First-principles data

When Ti2FePtCo2Al2 [P-4m2] is calculated with MS-B86bl (remark: doubtful), the cell volume per atom is 13.1 Å³ per atom.
We ran DFT-PBEsol on TaRuCu3Pt [R3m] and found that its cell volume per atom is 13.4 Å³ per atom.
We ran DFT-PBEsol on Cr2TaHfC4 [P2/m] (remark: not the ground state) and found that its cell volume per atom is 10.0 Å³ per atom.
When V2CrMn [Fm-3m] is calculated with MACE-MPA-0 (machine-learned potential), the polycrystalline longitudinal elastic wave velocity vl is 7.060 km/s, the speed of sound (shear waves, polycrystal) is 3.623 km/s and the ΘD (elastic) is 524.7 K.
When Sc3GaAl3N7 [R3m] (+1% uniaxial strain along [1-100]) is calculated with DFT-r2SCAN, the calculated VBM–CBM gap is 1.43 eV.
We ran DFT (LDA) on Hf2FeN [R-3m] and found that its electronic density of states near the Fermi level (within about 0.2 eV) is 0.525 states/eV per atom, its mean Fermi velocity ⟨vF⟩ is 3.019 10⁵ m/s, its DOS spin polarization near EF is -4.13 % and its largest on-site spin moment is 1.177 Bohr magnetons.
We ran DFT-HSE06 on Mn2Zr2CSi2 [I4/mmm] (remark: doubtful) and found that its formation enthalpy is -0.54 eV/atom.
We ran DFT-r2SCAN on TlLaIn2Cl6 [R3] (remark: doubtful: it relaxed to a cell whose proportions differ from the given one's by over 8%) and found that its K0 is 9 GPa.
When BaSiOSe2 [P212121] is calculated with DFT-r2SCAN, the hole eff. mass (directional harmonic avg.) is 0.932 m_e, the Voigt–Reuss–Hill shear modulus is 17.11 GPa, the VRH-averaged elastic modulus E is 42.70 GPa, the Voigt-Reuss-Hill Poisson ratio ν_VRH is 0.247 and the polycrystalline longitudinal elastic wave velocity vl is 3.391 km/s.
We ran WC on U2BiN2 [I4/mmm] (biaxially strained by +0.8% in the (001) plane) and found that its magnetic moment is 0.60 μB/atom.
When InSb [Cmcm] (biaxially strained by +0.5% in the (010) plane) is calculated with DFT (LDA), the electronic density of states near the Fermi level (within about 0.4 eV) is 0.417 states/eV per atom.
When MgHf4TiNi6 [Imm2] (biaxially strained by +1% in the (001) plane) is calculated with DFT-r2SCAN, the cell length a is 4.417 Å, the b is 6.340 Å, the cell length c is 13.10 Å, the calculated density is 10.31 g cm⁻³, the average nearest-neighbor distance is 2.591 Å and the shortest Ni–neighbor distance in the first coordination shell is 2.512 Å.